optB88-vdW predicts that Cs₃K₂AuSb₂ (R3̄m) (under biaxial strain of -1.2% in the (0001) plane) has a calculated bandgap of 1.0 eV.

PBEsol+DMFT predicts that NiVF₆ (R3̄) (remark: not the ground state) has a largest long-lived d-shell local moment in the paramagnetic state of 1.916 μB and a maximum equal-time d-shell moment of 1.938 μB.

HSE06 predicts that Ag₂CdSnSe₃S (Pm) (remark: doubtful: this method may have relaxed the cell to another structure than the given one) has an Ag₂CdSnS₄–Ag₂CdSnSe₄ mixing energy (Pm endmembers as reference) of 21.16 meV/atom.

r2SCAN+D3(BJ) gives Hf₂ZrSSe₅ (P3m1) a volume of 25 Å^3/atom.

r2SCAN predicts that AgTl2GaF6 (P-3m1) (remark: without LO-TO splitting) has a highest-frequency Γ mode without LO–TO splitting of 506 cm⁻¹.

r2SCAN predicts that Ag2HgGeTeSSe2 (P1) has a volume of 27 Å^3/atom.

r2SCAN predicts that Pd7Te (Fm-3m) has a ΔHf of -0.1 eV atom⁻¹.

r2SCAN gives Al₆N₅P (P31m) a cell parameter a of 5.596 Å, a c lattice constant of 5.160 Å, a mass per unit volume of 3.119 g cm⁻³, a mean nearest-neighbour distance of 1.927 Å, a shortest Al–X distance (X in the first shell) of 1.870 Å and a largest Al–ligand distance in the first coordination shell of 1.985 Å.

PBEsol predicts that YTiB₄ (Pmma) (SL with (m, n) = (2, 2)) has a volume of 10 Å^3/atom.

WC predicts that Cs₂AuCl (P4/mmm) has a volume of 35 Å^3/atom.

vdW-DF-cx gives AgI₃ (R3̄m) (remark: doubtful: it relaxed to a cell whose proportions differ from the given one's by over 8%) a lowest optical-branch frequency at the BZ center (negative for an imaginary mode) of 29.07 cm⁻¹.

MACE-MPA-0 (machine-learned potential) gives TaZnGaAl (I4̄m2) a bulk elastic modulus of 143 GPa.